Sc₂In₂AlN₅ in R3m was studied in DFT-PBEsol, where its static dielectric constant equals 38.